Simulation summary

Crystal & Symmetry & Method & Remark & Formation energy per atom [eV atom⁻¹] \\
\hline
SnPb4Se4Te & R3m & PET-OMAD-S (machine-learned potential) & - & -0.48 \\
YAlGaN3 & Imm2 & WC & doubtful: it includes the strain energy of another functional's geometry & -1.16 \\
V3Cr2 & I4/mmm & SevenNet-l3i5 (machine-learned potential) & - & -0.14 \\
PdAuCu3In intermetallic & P3m1 & RPA@r2SCAN & - & -0.18 \\
Mn5Ru intermetallic & P-62m & RPA@r2SCAN & - & 0.00 \\
Al2CoPt2MnTi2 & C2 & DFT-r2SCAN & not the ground state; doubtful & -0.80 \\
VZnHgGa intermetallic & I4/mmm & DFT-PBEsol & - & 0.03 \\
Sr2Au6In intermetallic & Fm-3m & WC & doubtful: it includes the strain energy of another functional's geometry & -0.50 \\